Calculated properties

MoPd3 (Pmmn, #59) by LDA → density of states within about 0.2 eV of the Fermi level 0.727 states/eV per atom
InPS2Se2 (C2, #5) by r2SCAN → calculated smallest direct gap 2.466 eV